{"formula": "PdPt5Sc6", "sg": "Cmmm", "xc": "r²SCAN", "interband contribution to ε_2 at 0.5 eV": 31, "interband contribution to ε_2 at 0.75 eV": 10, "interband contribution to ε_2 at 1 eV": 11, "interband contribution to ε_2 at 1.25 eV": 10, "interband contribution to ε_2 at 1.5 eV": 7.4, "interband contribution to ε_2 at 2 eV": 6.7}
{"formula": "AgCa2Pt4Si3", "sg": "P-4m2", "xc": "r²SCAN", "interband contribution to ε_2 at 3 eV": 8.4, "interband contribution to ε_2 at 5 eV": 5.7}